* bare Ru(0001), Si atom (in C3H9Si; bonded to 3 C, and to 3 Ru of the surface) of reacted SiMe3Cl (split into C3H9Si (on Ru) and Cl (on Ru)), coverage 0.99 per nm²: r2SCAN+rVV10 (remark: other products may be lower) shortest bond length Si-C 1.89 Å, longest bond length Si-C 1.93 Å, shortest bond length Si-Ru (to the surface) 2.46 Å, longest bond length Si-Ru (to the surface) 2.65 Å, height above the adsorbate-free surface's top heavy atom 2.1 Å
* silylated SiO₂ (α-cristobalite, (101) face) with 2.4 –OSi(CH₃)₃ and 2.4 residual OH per nm², Si atom (in C3H9Si; bonded to 3 C, and to O of the surface) of the adsorbed product of the step O-H* + SiMe3(NMe2) → O-SiMe3* + HNMe2, surface coverage 0.61 nm⁻²: r2SCAN+rVV10 (remark: one of several forms of this termination; the product may have lower forms) shortest bond length Si-C 1.86 Å, longest bond length Si-C 1.87 Å, bond length Si-O (to the surface) 1.66 Å, height above the adsorbate-free surface's top heavy atom -1.8 Å
* AlN (10-10) face with all top aluminum sites singly occupied by OH and all top nitrogen sites singly occupied by hydrogen, Si atom (in C3H9Si; bonded to 3 C, and to O of the surface) of the adsorbed product of the step O-H* + SiMe3(NMe2) → O-SiMe3* + HNMe2, surface coverage 1.08 nm⁻²: r2SCAN+rVV10 (remark: the surface is metastable, as it has a lower form; the product may have lower forms) shortest bond length Si-C 1.86 Å, longest bond length Si-C 1.88 Å, bond length Si-O (to the surface) 1.64 Å, height above the adsorbate-free surface's top heavy atom 1.6 Å
* bare cubic TaN(100), distorted, Si atom (bonded to 3 C and Cl) of intact adsorbed SiMe3Cl, coverage 0.65 per nm²: r2SCAN+rVV10 (remark: the thin slab distorts; the surface is metastable, as it has a lower form; at best metastable, as a reacted form is lower) shortest bond length Si-C 1.85 Å, longest bond length Si-C 1.86 Å, bond length Si-Cl 2.13 Å, height above the adsorbate-free surface's top heavy atom 3.2 Å